## gaseous SiOCl(OH), name: chloro(hydroxo)oxosilicon
B2GP-PLYP-D3(BJ)//ωB97X-D3(BJ) results
remark: not checked against measurements
vertical ionisation energy (VIE): 11.21 eV
adiabatic IP: 10.58 eV
EA_v: 0.14 eV
adiabatic EA: 1.19 eV
anion vertical detachment energy: 2.56 eV